ErNi2B2 (C2/c) was studied in DFT (r2SCAN), where its formation energy equals -0.6 eV per atom.

TaNbO5 (Cm) was studied in hybrid DFT (HSE06), where its calculated least direct gap equals 4.48 eV.

Within DFT (r2SCAN), the niobium iron phosphide Nb4FeP (P4/mcc) is found to have a formation energy of -0.4 eV per atom.

Within RPA, on RPBE's structures, L10 PdZn(1 0 1) surface (sites: 2) is found to have an adsorption energy of H in the RPA of -0.23 eV.